First-principles data

| formula | space group | system | functional | result |
|---|---|---|---|---|
| Rh$_2$BaP$_2$ | No. 139 | (001) slab | PBE | γ$_{surf}$ 0.58 J m-2 |
| GaAs, doped with 10^15.5 cm⁻³ Zn, grown at 600 °C with anion share 0.7 | - | - | VASP (PBEsol with hybrid band edges) | base-10 logarithm of the hole concentration per cm³ 15.50; base-10 logarithm of the compensating charge per cubic centimeter 13.37; log₁₀(solubility/cm⁻³) 19.73; solute supersaturation Δμ -1.43 eV |
| Pt$_{14}$Li$_7$Cs$_2$ | No. 174 | - | r²SCAN | theoretical band gap E$_g$ 0.00 eV |
| YCaOF$_3$ | No. 160 | - | r²SCAN | volume per atom 13.2 Å³/atom |
| MgPb$_2$TeO$_6$ | No. 225 | - | r²SCAN+rVV10 | ΔE$_f$ -1.69 eV/atom |
| K5ZnP2 | R-3m, No. 166 | - | r²SCAN | volume per atom 31.5 Å³/atom |
| Al$_3$La$_2$Si | No. 25 | interstitial hydrogen atom | r²SCAN | H binding energy (one added atom) 0.49 eV; volume occupied by a single inserted H atom -1.6 Å^3; change in total magnetization of the cell upon insertion of one H atom 0.00 μ_B |
| Li3AlSe3 | P3m1 | - | r²SCAN | ΔE$_f$ -1.25 eV/atom |
| 4H-SiC, doped with 10^19.5 cm⁻³ Ga, grown at 2200 °C with anion share 1 | - | - | Our DFT code (r²SCAN) | base-10 logarithm of the hole concentration per cm³ 18.56; base-10 logarithm of the compensating charge per cubic centimeter 14.52; solute supersaturation Δμ -0.537 eV |
| Ir$_3$Th | No. 221 | (221) slab, same orientation, cut at a different position | PBE | γ$_{surf}$ 1.96 J m-2 |
| Pd9P | P-62m | - | r²SCAN | crystal density 10.63 g cm⁻³; energy relative to competing phases 49 meV/atom; cohesive energy 4.21 eV/atom; electronic DOS g(E$_F$) 0.62 per eV per atom |
| Ta$_3$NiS$_6$ | No. 182 | - | r²SCAN | magnetic moment per atom 0.00 μB/atom |